Crystal, Space group, Case, Theory, Remark, Highest phonon wavenumber at q = 0 (without LO–TO splitting) [cm-1]
ordered Sr0.5Ca0.5ZnCl4, I-4, "[001], [110] shear strain component = +3.6%", r²SCAN, without LO-TO splitting, 292